DFT results

Q: What does r2SCAN+U+rVV10 give for CuGeO3 in P2_1/m?
A: The ΔH_f is -1.45 eV atom⁻¹.

Task: estimate the r2SCAN+rVV10 result for KSc5Hf2Se12 in C2/m.
Answer: crystallographic density D_x 4.86 g cm⁻³, decomposition energy ΔE_d (compound minus competing phases) 5 meV/atom and cohesion energy 5.22 eV atom⁻¹